First-principles data

## AgBe8Sn3Si4As16 (I-4)
DFT (r2SCAN) results
calculated band gap: 0.00 eV

## BeCr2O4 (Pnma)
r2SCAN+rVV10 results
calculated density: 4.69 g/cc
energy above the convex hull of competing phases: -5 meV atom⁻¹
cohesion energy: 5.90 eV/atom
observed: density 4420 kg/m³

## Mo2 O6 Sc1 (P2$_1$/c)
DFT (r2SCAN) results
max. atomic moment: 0.14 Bohr magnetons
saturation magnetization: 0.06 T
magnitude of the spin polarisation of the Fermi-level density of states: 2 %

## Pd7 Sb2 Sn1 (I4/mmm), (118) surface
DFT (r2SCAN) results
work function: 4.74 eV

## Mg3 O8 V2 (Cmce), W dopant on a vanadium site (W$_{\mathrm{V}}$)
the study of a defect (r2SCAN, against HSE06's band edges, with one trapped carrier's self-interaction removed) results
mid-gap defect formation energy in the most favourable chemical-potential limit: -0.17 eV

## Sn1 Y1 Zr1 (I4/mmm)
DFT-PBEsol results
calculated density: 6.62 g/cc
energy above the convex hull of competing phases: 19 meV atom⁻¹
Fermi-level density of states: 1.27 per eV per atom

## Cd1 Se2 Zn1 (P$\bar{4}$m2)
r2SCAN+rVV10 results
calculated density: 5.52 g/cc
energy above the convex hull of competing phases: 14 meV atom⁻¹
cohesion energy: 2.87 eV/atom

## Fe1 Ge1 V2 (Ama2)
DFT (r2SCAN) results
modulus of elasticity in shear: 101 GPa
modulus of elasticity in tension: 254 GPa

## phenacite-type Li$_2$MoO$_4$
derived from the study of a defect (r2SCAN, against HSE06's band edges), and from the study of self-trapping (r2SCAN, with the carrier's self-interaction removed) results
energy change on substituting a proton for a hole: -1.61 eV

## As1 In2 Se1 (P4/mmm)
DFT-PBEsol results
calculated band gap: 0.00 eV

## Co4 Fe3 Ga1 (Im$\bar{3}$m)
DFT (r2SCAN) results
magnetic moment per atom: 1.86 μB/atom

## C2 Cd1 O6 Zn1 (R$\bar{3}$)
DFT (r2SCAN) results
K$_0$: 120 GPa

## Bi2 K1 Sr1 (P4/mmm)
r2SCAN+rVV10 results
calculated density: 6.08 g/cc
energy above the convex hull of competing phases: 28 meV atom⁻¹
cohesion energy: 2.70 eV/atom
Fermi-level density of states: 0.29 per eV per atom

## Ba3 Ca2 N6 Si2 (C2/c)
hybrid DFT (HSE06) results
calculated band gap: 2.68 eV

## Li3 O4 Ta1 (P2/c)
DFT (r2SCAN) results
formation energy: -2.71 eV/atom

## Y3Co (Pnma)
DFT (r2SCAN) results
calculated density: 5.12 g/cc
energy above the convex hull of competing phases: 28 meV atom⁻¹
cohesion energy: 4.30 eV/atom
Fermi-level density of states: 0.98 per eV per atom

## Bi1 In1 Te1 (Pnma)
hybrid DFT (HSE06) results
remark: without spin-orbit coupling
calculated band gap: 0.53 eV

## Pb15TaTe24 (P1)
r2SCAN+rVV10 results
modulus of elasticity in shear: 9 GPa
modulus of elasticity in tension: 25 GPa

## ScIn15Sb16 (Cm), (010) surface
r2SCAN+rVV10 results
specific surface energy: 0.50 J/m2

## Au2 In4 Yb1 (P2$_1$/m)
r2SCAN+rVV10 results
modulus of elasticity in shear: 30 GPa
modulus of elasticity in tension: 80 GPa

## Ge1 Mn2 Ru1 (I$\bar{4}$m2)
DFT (r2SCAN) results
calculated density: 8.64 g/cc
energy above the convex hull of competing phases: -35 meV atom⁻¹
cohesion energy: 4.45 eV/atom
Fermi-level density of states: 0.39 per eV per atom

## Cu1 Nb1 O3 (C2/m), neutral O monovacancy (VO), O-rich
DFT (r2SCAN) results
ΔE$_f$: 4.86 eV

## Bi1 Ga1 O3 (Pnma)
r2SCAN+U+rVV10 results
minimum energy separation to the next conduction band for states near the CBM: 0.03 eV
lightest principal electron mass: 0.62 mₑ
largest principal value of the conduction-band effective mass tensor: 1.01 mₑ
splitting between the spin-up and spin-down conduction band minima: 0.00 eV
CB to CB+1 separation ΔE at the CBM k-point: 0.43 eV
smallest energy separation to the next band among states near the valence band maximum: 0.00 eV

## Al3 Cu1 Er3 Ge2 (P$\bar{6}$2m)
DFT (r2SCAN) results
mean atomic volume: 19.0 Å³/atom